We ran rev-vdW-DF2 on a two-dimensional structure of ε-gallium telluride (3 layers thick) and found that its electron affinity is 4.3 eV.
When ZnSnCTe (R3m) is calculated with DFT-PBEsol, the density of states within about 0.2 eV of the Fermi level is 0.128 states/eV per atom.